First-principles data

Task: estimate the PBE result for the (10-10) surface of anti-CdI2-type Ti2O [P-3m1] (12.9 Å film).
Answer: electron work function 3.62 eV

Task: estimate the RPBE result for a (110)-oriented surface of fcc La (slab thickness = 10.9 Å).
Answer: electron work function 2.66 eV
As measured, La (α, hexagonal, P63/mmc) has a work function of 3.5 eV.

Q: What does WC give for a (112̄0)-oriented surface of rhombohedral AgCu [R3̄m] (slab thickness = 8.3 Å) (remark: doubtful: the k-mesh, or the interpolation on it, may be too coarse)?
A: The electron work function is 4.14 eV.

Q: What does PBEsol give for a freestanding sheet of SnSTe (remark: doubtful)?
A: The electron work function is 5.49 eV.

Task: estimate the PBEsol result for a (010)-oriented surface of monoclinic HfTi₃N₄ [C2/m] (slab thickness = 6.1 Å).
Answer: electron work function 3.30 eV

Q: What does LDA give for a (112̄0)-oriented surface of trigonal TiSi₃C₄ [P3m1] (slab thickness = 4.7 Å)?
A: The electron work function is 4.88 eV.

Q: What does PBEsol give for the (100) surface of Hf4CN [Cmmm] (15.0 Å film)?
A: The electron work function is 3.63 eV.

Task: estimate the r²SCAN result for a (001)-oriented surface of bcc K (slab thickness = 7.8 Å).
Answer: electron work function 2.11 eV
In the lab, K (bcc, Im-3m) shows a work function of 2.24 eV.

Q: What does optB88-vdW give for a freestanding sheet of monoclinic NbSnS₄ [P2/m] (3-layer-thick film)?
A: The electron work function is 6.19 eV.

Task: estimate the PBEsol result for a freestanding sheet of WTe₂.
Answer: electron work function 3.72 eV

Q: What does r²SCAN give for a (001)-oriented surface of monoclinic TaAs₂ [C2/m] (slab thickness = 13.5 Å)?
A: The electron work function is 5.07 eV.

Q: What does revPBE+D3(BJ) give for a (111)-oriented surface of L12 Mg₃Sn (slab thickness = 10.3 Å)?
A: The electron work function is 3.97 eV.